[PBEsol] monoclinic Ca2VAsO7 in Cm, monoclinic, +1% axial strain along [100] at fixed cross-section: lowest optical phonon frequency at Γ (imaginary shown as negative) = 109.0 cm^-1, orientationally averaged electronic relative permittivity εr,∞ = 3.388, directionally averaged long-wavelength refractive index = 1.841
[r2SCAN] rhombohedral NaLa2TaS6 in R3, rhombohedral: static εr = 21.2
[r2SCAN+rVV10] orthorhombic InSe in Pnnm, orthorhombic, in the InS lattice: calculated band gap = 0.66 eV [experimental value: unstrained InSe (hexagonal): band gap = 1.32 eV (30 K)]
[GAM] orthorhombic Sc2AuAl3 in Pmm2, orthorhombic: volume per atom = 18.0 Å³ per atom